r2SCAN gives tetragonal GdAuOSe [#129] a net magnetization of 1.8 μB per atom.
HSE06 gives monoclinic Cs2CaMn2Te4 [#12] ((010)-plane biaxial strain: +1.6%) a net magnetization of 0.0 μB per atom.